* cubic V4GaS8 [F-43m, cubic], (001) surface plane, t_film = 9.6 Å: WC total magnetic moment per atom 0.23 μB per atom